Calculated properties

With HSE06, we obtain for Ag1 La1 Nb2 O7 in I-4m2, #119 a calculated direct band gap of 2.63 eV.

Calculations on Ca2 P2 Se6 in P21/c, #14 with HSE06 yield a calculated direct band gap of 3.21 eV.

With PBE0, we obtain for Li2 Mg1 S4 Si1 in Pmn21, #31 a calculated direct band gap of 5.22 eV, a density of 2.01 g/cm3 and a decomposition energy ΔEd (compound minus competing phases) of -5 meV per atom.

Calculations on Cl1 Ga1 Te1 in Pnnm, #58 with HSE06 yield a calculated direct band gap of 2.99 eV.